First-principles data

compound & space group & method & ΔE$_{f}$ [eV/atom] \\
\hline
monoclinic Rb$_{2}$H$_{2}$Se & C2/c, monoclinic & r2SCAN & -0.8 \\
NaAgCdSnO4 & I-4 & SevenNet-l3i5 (machine-learned potential) & -1.1 \\